compound & method & result \\
\hline
vapor-phase ligand metathesis of MoO$_2$I$_2$ with TiCl$_4$ giving MoO$_2$ClI and TiCl$_3$I & ωB97X-D3(BJ) & Mo-I distance (reacting bond in the first reactant) 2.57 Å; Mo-I Mayer bond order (reacting bond in the first reactant) 1.12; Hirshfeld charge on the Mo in the first reactant 0.75 e; Ti-Cl distance (reacting bond in the second reactant) 2.16 Å; Ti-Cl Mayer bond order (reacting bond in the second reactant) 1.20; Hirshfeld charge on the Ti in the second reactant 0.42 e \\
vapor-phase ligand metathesis of MoI$_4$ with SiCl$_4$ giving MoClI$_3$ and SiCl$_3$I & ωB97X-D3(BJ) & Mo-I distance (reacting bond in the first reactant) 2.53 Å; Mo-I Mayer bond order (reacting bond in the first reactant) 1.28; Hirshfeld charge on the Mo in the first reactant 0.34 e; Si-Cl distance (reacting bond in the second reactant) 2.02 Å; Si-Cl Mayer bond order (reacting bond in the second reactant) 1.25; Hirshfeld charge on the Si in the second reactant 0.34 e \\